DFT results

Task: estimate the HSEsol+SOC result for the trigonal TiVMo2N4(11-20) surface (space group P3m1) (4.2 Å slab).
Answer: DOS within ~0.2 eV of E_F 0.236 states/eV per atom

Q: What does DFT (r2SCAN) give for neutral C in an interstitial position in tetragonal Ca2Mg5As3N2 (space group I4/mmm) (periodic cell with 24 atoms)?
A: The DOS within ~0.4 eV of E_F is 0.021 states/eV per atom.

Task: estimate the MACE-MPA-0 (machine-learned potential) result for tetragonal MgIr2O6 (space group P42/mnm).
Answer: minimum optical phonon frequency ω_min at the Γ point (imaginary modes negative) 81.29 cm-1

Q: What does r2SCAN+D3(BJ) give for Ba4H4Se4I3Br (space group Cm) (remark: doubtful: it includes the strain energy of another functional's geometry)?
A: The enthalpy of mixing ΔH_mix from the P63mc end members BaHSeI and BaHSeBr is 4.138 meV per atom.